crystal & symmetry & method & remark & result & observed \\
\hline
Ta₃Al₂C (110)/Rb₂S₅ (001) & - & r2SCAN+rVV10 & this method failed a lab check: work of separation & work of separation 3.06 J/m² & - \\
ZrZn₂Sn & P4/mmm & r²SCAN & - & energy of formation -0.35 eV/atom & - \\
I41/amd Mo2N(101) on Im-3m W(110) & - & r2SCAN+rVV10 & - & work of separation 5.42 J/m²; shortest distance across 2.46 Å; contact potential -1.38 eV & - \\
bilayer of InS & - & r2SCAN+rVV10 & - & normal stiffness 46.1 GPa/nm; shear stiffness 13.6 GPa/nm; gap between the layers' outermost nuclei 3.04 Å & - \\
ScY on top of amorphous Al₂O₃ & - & r²SCAN & a learned potential made the glass & work function of the parted electrode 2.98 eV; unrelaxed work of separation 4.63 J/m² & - \\
P-3m1 ZrSe2(0001) on P63mc ZnO(0001)B, fit 2 & - & r2SCAN+rVV10 with HSE06 band edges & - & valence offset (film less substrate) 0.403 eV; conduction offset (film less substrate) -1.27 eV & - \\
InN (101̄0) covered by ZrAl₃ (001) & - & r2SCAN+rVV10 with HSE06 band edges & this method failed a lab check: a barrier's change between two metals on one substrate & electron barrier -0.711 eV; hole barrier 1.40 eV & - \\
hexagonal C (0001)/Pd₃B (010), fit 3 & - & r2SCAN+rVV10 & - & work of separation 0.914 J/m²; shortest distance across 2.30 Å; contact potential 0.217 eV & - \\
Pd₃Sn (110)/Ca₃SiO (100) & - & r2SCAN+rVV10 & - & shortest distance across 2.36 Å; interface dipole 2.48 eV & - \\
Mo (110)/GaSb (110) & - & r2SCAN+rVV10 & this method failed a lab check: work of separation & work of separation 2.45 J/m² & - \\
I4/m Hf5Te4(110) on F-43m AlP(110) & - & r2SCAN+rVV10 with HSE06 band edges & this method failed a lab check: a barrier's change between two metals on one substrate & electron barrier 0.726 eV; hole barrier 1.54 eV & - \\
Co on a CdTe (110) substrate & - & r2SCAN with HSE06 band edges & this method failed a lab check: a barrier's change between two contacts on one III–V crystal; this method failed a lab check: a barrier's change between two nitrides or other such compounds on Si or Ge & electron barrier 0.226 eV; hole barrier 1.02 eV & Co on CdTe: Schottky barrier for electrons 0.7 eV (single crystal, n-type, chemically etched (Br in methanol) surface, approximate, I-V) \\
single-layer PdS₂ in contact with Au (111) & - & r2SCAN+rVV10 with HSE06 band edges & this method failed a lab check: a barrier's change between two contacts, against spectra & electron barrier 0.580 eV; hole barrier 1.66 eV & - \\
TiSi₂ (001) [Fddd]/Si₂N₂O (110), fit 4 & - & r2SCAN+rVV10 & this method failed a lab check: work of separation & work of separation 1.90 J/m² & - \\
ZrNi₃ (101̄1)/Cu (100), fit 4 & - & r2SCAN+rVV10 & - & work of separation 4.20 J/m²; shortest distance across 2.33 Å; contact potential 0.0631 eV & - \\
InSb (110)/YNiBi (110) & - & r2SCAN+rVV10 & - & work of separation 1.68 J/m²; shortest distance across 2.58 Å; interface dipole 0.326 eV & - \\
AlP0.75Sb0.25/AlP on GaAs(001) & - & HSE06+SOC & - & electron barrier from the first layer into the second -0.198 eV; hole barrier from the first layer into the second 0.580 eV; theoretical first layer's gap 1.50 eV; theoretical second layer's gap 1.89 eV & - \\
Pm-3m SrTl(111) on P-3m1 Er2O2Se(0001) & - & r2SCAN+rVV10 & this method failed a lab check: work of separation & work of separation 0.801 J/m² & - \\
Al (111)/HfB₁₂ (100), fit 4 & - & r2SCAN+rVV10 & - & work of separation 2.60 J/m²; shortest distance across 2.09 Å; contact potential -0.545 eV & - \\
MgSc₂S₄ (110)/CuAlSe₂ (110) & - & r2SCAN+rVV10 & - & work of separation 0.654 J/m²; shortest distance across 2.21 Å; interface dipole -0.496 eV & - \\
R-3m PtCoO2(01-12) on P-4m2 AlInP2(100) [zincblende (110)] & - & r2SCAN+rVV10 with HSE06 band edges & this method failed a lab check: a barrier's change between two metals on one substrate & electron barrier 1.05 eV; hole barrier 1.14 eV & - \\
R-3 MnTiO3(0001) on R-3 ZnTiO3(0001) & - & r2SCAN+rVV10 with HSE06 band edges & - & valence offset (film less substrate) 1.65 eV; conduction offset (film less substrate) 0.242 eV & - \\
Na₆ZnBr₈(110) surface & Fm3̄m & r2SCAN+rVV10 & - & surface energy 0.30 J/m2 & - \\
VN (100)/CuGaO₂ (011̄2) & - & r2SCAN+rVV10 & - & shortest distance across 2.00 Å; interface dipole -0.647 eV & - \\